KGa₃ intermetallic (I-4m2) was studied in r²SCAN, where its electronic permittivity by r2SCAN equals 25.72.
Within r²SCAN, magnesium aluminum selenide (Mg₃Al₂Se₆) (R-3m) is found to have an electronic permittivity by r2SCAN of 5.44.
Within r²SCAN, SiSeS (P2₁/c) is found to have an electronic permittivity by r2SCAN of 4.75.
Sb₄O₅I₂ (P2₁/c) was studied in r²SCAN, where its electronic permittivity by r2SCAN equals 5.80.
Ba₃SiO₅ (I4/mcm) was studied in r²SCAN, where its electronic permittivity by r2SCAN equals 3.58.
wadeite-type K₂Si₄O₉ was studied in r²SCAN, where its electronic permittivity by r2SCAN equals 2.62.
silver mercury aluminum telluride (AgHg₂AlTe₄) (I-42m) was studied in r²SCAN, where its electronic permittivity by r2SCAN equals 10.65.
Within r²SCAN, InPF₆ (R-3) is found to have an electronic permittivity by r2SCAN of 2.48.
Within r²SCAN, BaCa2Y6O12 (P-6) is found to have an electronic permittivity by r2SCAN of 3.92.
Within r²SCAN, magnesium titanium oxide (Mg₂Ti₃O₈) (P6₃mc) is found to have an electronic permittivity by r2SCAN of 4.59.
Within r²SCAN, K₄P₂O₇ (P6₃/mmc) is found to have an electronic permittivity by r2SCAN of 2.21.
Al2GeTe (I-42d) was studied in r²SCAN, where its electronic permittivity by r2SCAN equals 10.04.